We ran r2SCAN-D4//ωB97X-D3(BJ) on the gas-phase protolysis RhCp(CO)2 + CH3OH → Rh(CH3O)(CO)2 + CpH (remark: the same calculation in ωB97M-V missed its lab check on transition metals' reaction enthalpies) and found that its enthalpy change of the reaction at 298 K is 162.7 kJ/mol.
We ran PBE0-D3(BJ) on the gas-phase reaction AsH2(SiH3) → AsH + SiH4 (remark: not checked against measurements) and found that its reaction enthalpy ΔH_r at T = 298 K is 188.3 kJ/mol and its reaction entropy ΔS_r (298 K, 1 bar) is 119 J/(mol K).
We ran r2SCAN-D4//PBE0-D3(BJ) on the gas-phase reaction GeH3(SMe) → GeH2 + MeSH (remark: not checked against measurements) and found that its reaction enthalpy ΔH_r at T = 298 K is 204.8 kJ/mol.
When the insertion TaF₅(g) + SiH₂(g) → Ta(SiH₂F)F₄(g) is calculated with ωB97M-V//ωB97X-D3(BJ) (remark: this method missed its lab check on transition metals' reaction enthalpies), the enthalpy change of the reaction at 298 K is -165.2 kJ/mol, the Gibbs free energy of reaction at 100 °C and 1 bar is -113.8 kJ/mol, the Gibbs free energy of reaction at 200 °C and 1 bar is -99.4 kJ/mol, the Gibbs free energy of reaction at 300 °C and 1 bar is -85.1 kJ/mol and the Gibbs free energy of reaction at 400 °C and 1 bar is -70.8 kJ/mol.
We ran RPBE//PBE0-D3(BJ) on the gas-phase reaction Hf(CH3O)(MeCp)2(CH3) → Hf(CH3O)(MeCp)2 + CH3 (remark: not checked against measurements) and found that its reaction enthalpy Δ_rH at T = 298 K is 222.3 kJ/mol.
When the gas-phase reaction SiMe4 + H2S → SiMe3(SH) + CH4 is calculated with ωB97M-V//PBE0-D3(BJ) (remark: not checked against measurements), the reaction enthalpy ΔH_r at T = 298 K is -64.6 kJ/mol, the Gibbs free energy of reaction at 298 K and 1 bar is -67 kJ/mol, the Gibbs free energy of reaction at 500 K and 1 bar is -69 kJ/mol and the Gibbs free energy of reaction at 700 K and 1 bar is -70 kJ/mol.
When the protolysis reaction TaCl₅(g) + (CH₃)₂NNH₂(g) → Ta(CH₃N(CH₃)NH)Cl₄(g) + HCl(g) is calculated with PBE0-D3(BJ)//ωB97X-D3(BJ) (remark: the same calculation in ωB97M-V missed its lab check on transition metals' reaction enthalpies), the enthalpy change of the reaction at 298 K is -25.9 kJ/mol.
When the gas-phase reaction Ti(C5Me5)(OMe)3 + SiH4 → Ti(C5Me5)H(OMe)2 + SiH3(OMe) is calculated with r2SCAN-D4//PBE0-D3(BJ) (remark: not checked against measurements), the reaction enthalpy ΔH_r at T = 298 K is 57.3 kJ/mol.
When the gas-phase reaction iPr-dad → CH3CH(CH3)NCHCHNH + CH3CHCH2 (iPr-dad: 1,4-diisopropyl-1,4-diazabutadiene) is calculated with optB88-vdW//PBE0-D3(BJ) (remark: not checked against measurements), the reaction enthalpy Δ_rH at T = 298 K is 91.1 kJ/mol.
When the gas-phase reaction Al(C2H5)F2 → AlF2 + C2H5 is calculated with rev-vdW-DF2//PBE0-D3(BJ) (remark: not checked against measurements), the reaction enthalpy Δ_rH at T = 298 K is 306.3 kJ/mol.
When the gas-phase reaction cyclo[C(CCH)CHCHCHCHCH] → cyclo[C(CCH)CHCHCCHCH] + H is calculated with r2SCAN-D4//PBE0-D3(BJ) (remark: not checked against measurements), the reaction enthalpy Δ_rH at T = 298 K is 450.1 kJ/mol.
We ran ωB97M-V//PBE0-D3(BJ) on the gas-phase reaction SiI3OCH(CH2N(CH3)2)(CH3) → SiI3OC(CH2)(CH3) + HN(CH3)2 (remark: not checked against measurements) and found that its reaction enthalpy Δ_rH at T = 298 K is 80.2 kJ/mol.
When the gas-phase reaction Sn(iPr)(NMe2)3 → SnH(NMe2)3 + propene is calculated with r2SCAN-D4//PBE0-D3(BJ) (remark: not checked against measurements), the reaction enthalpy ΔH_r at T = 298 K is 102.0 kJ/mol.
When the gas-phase abstraction GeCl2 + CH3 → GeCl + CH3Cl is calculated with r2SCAN-D4//ωB97X-D3(BJ), the enthalpy change of the reaction at 298 K is 73.8 kJ/mol.
We ran PBE0-D3(BJ) on the gas-phase reaction Co(acac)2 + NH3 → Co(NH2)(acac) + Hacac (acac: acetylacetonato) (remark: not checked against measurements) and found that its reaction enthalpy ΔH_r at T = 298 K is 148.2 kJ/mol and its reaction entropy ΔS_r (298 K, 1 bar) is 66 J/(mol K).
We ran r2SCAN+rVV10//PBE0-D3(BJ) on the gas-phase reaction HMe-amd → CH3NCCH2 + CH3NH2 (HMe-amd: N,N'-dimethylacetamidine) (remark: not checked against measurements) and found that its reaction enthalpy Δ_rH at T = 298 K is 153.1 kJ/mol.
We ran PW6B95-D3(BJ)//ωB97X-D3(BJ) on the gas-phase ligand exchange Cu(Me-amd) + BH3 → CuH + BH2N(C(CH3)(NCH3))(CH3) (Me-amd: N,N'-dimethylacetamidinate) (remark: not checked against measurements) and found that its enthalpy change of the reaction at 298 K is -109.1 kJ/mol.
We ran ωB97M(2)//PBE0-D3(BJ) on the gas-phase reaction PtCl2 → PtCl + Cl (remark: not checked against measurements; spin-orbit coupling is treated only roughly; the program warned about an electronic state) and found that its reaction enthalpy Δ_rH at T = 298 K is 338.6 kJ/mol.
When HfCl₄ + BH₃ → HfHCl₃ + BH₂Cl (gas-phase ligand exchange) is calculated with ωB97M-V//ωB97X-D3(BJ) (remark: not checked against measurements), the enthalpy change of the reaction at 298 K is 96.1 kJ/mol, the Gibbs free energy of reaction at 100 °C and 1 bar is 85.5 kJ/mol, the Gibbs free energy of reaction at 200 °C and 1 bar is 82.6 kJ/mol, the Gibbs free energy of reaction at 300 °C and 1 bar is 79.6 kJ/mol and the Gibbs free energy of reaction at 400 °C and 1 bar is 76.5 kJ/mol.
When the gas-phase ligand exchange IrF6 + AlCl3 → IrClF5 + AlCl2F is calculated with r2SCAN-D4//ωB97X-D3(BJ) (remark: not checked against measurements; strong spin-orbit coupling is left out), the enthalpy change of the reaction at 298 K is -57.5 kJ/mol.
When the gas-phase reaction CH2CHCHCHCCH → CH2CHCCCCH + H2 is calculated with ωB97M(2)//PBE0-D3(BJ) (remark: not checked against measurements), the reaction enthalpy Δ_rH at T = 298 K is 174.0 kJ/mol.
When the gas-phase protolysis MoO2Cl2 + (CH3)2NNH2 → MoO2(CH3N(CH3)NH)Cl + HCl is calculated with r2SCAN-D4//ωB97X-D3(BJ) (remark: the same calculation in ωB97M-V missed its lab check on transition metals' reaction enthalpies), the enthalpy change of the reaction at 298 K is 1.8 kJ/mol.
We ran r2SCAN-D4//PBE0-D3(BJ) on the gas-phase reaction BH2(NiPr2) → BH2(NHiPr) + propene (remark: not checked against measurements) and found that its reaction enthalpy ΔH_r at T = 298 K is 67.2 kJ/mol.
When the gas-phase reaction AlCl2(NEtMe) → AlHCl2 + MeN=CHMe is calculated with ωB97M-V//PBE0-D3(BJ) (remark: not checked against measurements), the reaction enthalpy ΔH_r at T = 298 K is 162.9 kJ/mol, the Gibbs free energy of reaction at 298 K and 1 bar is 113 kJ/mol, the Gibbs free energy of reaction at 500 K and 1 bar is 78 kJ/mol and the Gibbs free energy of reaction at 700 K and 1 bar is 42 kJ/mol.
We ran PBE0-D3(BJ) on the gas-phase reaction N2H4 → NHNH + H2 (remark: not checked against measurements) and found that its reaction enthalpy Δ_rH at T = 298 K is 127.4 kJ/mol and its reaction entropy ΔS at T = 298 K and p = 1 bar is 112 J/(mol K).
We ran ωB97M-V//PBE0-D3(BJ) on the gas-phase reaction GaH2(hmds) → GaH + SiMe3(NHSiMe3) (hmds: bis(trimethylsilyl)amido) (remark: not checked against measurements) and found that its reaction enthalpy ΔH_r at T = 298 K is 107.2 kJ/mol, its Gibbs free energy of reaction at 298 K and 1 bar is 63 kJ/mol, its Gibbs free energy of reaction at 500 K and 1 bar is 33 kJ/mol and its Gibbs free energy of reaction at 700 K and 1 bar is 3 kJ/mol.
When the gas-phase reaction Zr(CH3O)(MeCp)2(CH3) → Zr(HCHO)(MeCp)2 + CH4 is calculated with ωB97M(2)//PBE0-D3(BJ) (remark: not checked against measurements), the reaction enthalpy Δ_rH at T = 298 K is 80.4 kJ/mol.
We ran ωB97M-V//PBE0-D3(BJ) on the gas-phase reaction SnCl3(NEtMe) → SnCl3(NHMe) + C2H4 (remark: not checked against measurements) and found that its reaction enthalpy ΔH_r at T = 298 K is 82.8 kJ/mol, its Gibbs free energy of reaction at 298 K and 1 bar is 31 kJ/mol, its Gibbs free energy of reaction at 500 K and 1 bar is -5 kJ/mol and its Gibbs free energy of reaction at 700 K and 1 bar is -41 kJ/mol.
When the gas-phase reaction SiCl3(CH2CH2CH3) + Si(NH2)3 → SiCl2(CH2CH2CH3) + SiCl(NH2)3 (second reactant: a molecular model of a K centre, which is a threefold Si with an unpaired electron; surface modeled: silicon nitride) is calculated with ωB97M-V//ωB97X-D3(BJ) (remark: not checked against measurements), the enthalpy change of the reaction at 298 K is -31.6 kJ/mol, the Gibbs free energy of reaction at 100 °C and 1 bar is -33.3 kJ/mol, the Gibbs free energy of reaction at 200 °C and 1 bar is -34.2 kJ/mol, the Gibbs free energy of reaction at 300 °C and 1 bar is -35.0 kJ/mol and the Gibbs free energy of reaction at 400 °C and 1 bar is -36.0 kJ/mol.
We ran ωB97M-V//ωB97X-D3(BJ) on the gas-phase ligand exchange between Hf(N(CH₃)₂)4 and SiH₄ yielding Hf(N(CH₃)₂)3(SiH₃) and HN(CH₃)₂ (remark: not checked against measurements) and found that its enthalpy change of the reaction at 298 K is 85.2 kJ/mol, its Gibbs free energy of reaction at 100 °C and 1 bar is 76.1 kJ/mol, its Gibbs free energy of reaction at 200 °C and 1 bar is 72.9 kJ/mol, its Gibbs free energy of reaction at 300 °C and 1 bar is 69.6 kJ/mol and its Gibbs free energy of reaction at 400 °C and 1 bar is 66.2 kJ/mol.
When the gas-phase reaction Al(CH3)BrCl → AlBrCl + CH3 is calculated with r2SCAN-D4//PBE0-D3(BJ) (remark: not checked against measurements), the reaction enthalpy Δ_rH at T = 298 K is 319.4 kJ/mol.
We ran r2SCAN-D4//ωB97X-D3(BJ) on the WBr₄ + SiH₃Br abstraction channel of the gas-phase WBr₅ + SiH₃ reaction (remark: the same calculation in ωB97M-V missed its lab check on transition metals' reaction enthalpies; strong spin-orbit coupling is left out) and found that its enthalpy change of the reaction at 298 K is -184.1 kJ/mol.